Crystal  Space group  Case  Method  Remark  Result
MnS (manganese(II) sulfide)  I-4m2  -  PBEsol+DMFT  -  largest long-lived d-shell local moment in the paramagnetic state 4.704 μB; largest instantaneous d-shell moment m_inst 4.735 μB
yttrium silver tungsten oxide YAgW2O8  C2/m  -  RS-DDH  -  theoretical largest gap near EF 5.069 eV; theoretical electronic gap between occupied and empty levels 5.069 eV
MoPtNi2  I4/mmm  (100) surface, 5.6 Å film  DFT (LDA)  -  work function φ 4.75 eV
Hf3RhPd2Al3 intermetallic  P-62m  (10-10) face, 18.6-Å-thick slab  DFT (r2SCAN)  -  near-Fermi-level density of states (DOS, window half-width ≈ 0.2 eV) 0.582 states/eV per atom
ZrS (zirconium monosulfide)  P4/nmm  Pd_Zr center, sublattice concentration 1/16  DFT-PBEsol  -  near-Fermi-level density of states (DOS, window half-width ≈ 0.4 eV) 0.539 states/eV per atom
bismuth ruthenium aluminum oxide BiRu2AlO6  R3  neutral V_Ru center (site 2 of 2), 40-atom supercell, elemental reference states  SevenNet-l3i5 (machine-learned potential)  -  energy of formation -1.40 eV
Sc10Ga3Sb3  P-62m  neutral Sc-on-Sb antisite, 32-atom cell, from the pure elements  DFT (LDA)  doubtful: it includes the strain energy of another functional's geometry  energy of formation 3.71 eV
magnesium zirconium titanium nitride Mg2ZrTiN4  P2/m  neutral V_Zr center, 48-atom supercell, elemental reference states  DFT-PBEsol  doubtful  energy of formation 10.61 eV
Mg3HgZn2Te6  P3m1  Ag substituting for Hg, 1 in 4  r²SCANh  doubtful  net spin magnetization integrated over the cell 0.000 μB; maximum local spin moment 0.000 μB
Al1 N2 Si1 Ti4  P-6m2  -  DFT (r2SCAN)  -  E_form -1.31 eV per atom
L21 HfNi2Ga  -  (1 1 0) face, 4.2-Å-thick slab  AM05  -  near-Fermi-level density of states (DOS, window half-width ≈ 0.2 eV) 0.900 states/eV per atom
SrMgAg intermetallic  -  film with its surfaces parallel to the (100) planes, roughly 8 angstroms thick, using the ordered phase's crystallographic axes, outermost silver atoms replaced by platinum  DFT (r2SCAN)  doubtful  near-Fermi-level density of states (DOS, window half-width ≈ 0.2 eV) 0.609 states/eV per atom